DFT results

Crystal & Symmetry & Case & Theory & Remark & net spin moment [μB per atom] \\
\hline
FeCuCo₂Mn₂Ni₂ & P4mm & - & GGA-PBEsol & - & 1.6 \\
Mn₃Fe₄ (0001) & R3̄m & 11.2 Å film & GGA-PBEsol & doubtful & 1.0 \\
MnFe₂Ni₉ & P3̄m1 & - & GGA-PBEsol & - & 1.2 \\
Fe2Co2PtNi & P4/mmm & (110) surface, 4.1 Å film & GGA-PBE & - & 1.8 \\